DFT results

We ran DFT (r2SCAN) on triclinic Mn$_6$O$_{12}$Rb (space group #2) and found that its G is 57 GPa and its Young's modulus is 152 GPa.